Simulation summary

YNbN2 (P63/mmc), electrons
functional: HSE06+SOC
(PF/τ)_max (300 K): 9.4 ×10¹⁰ W/(m K² s)
(PF/τ)_max (600 K): 30 ×10¹⁰ W/(m K² s)
(PF/τ)_max (900 K): 71 ×10¹⁰ W/(m K² s)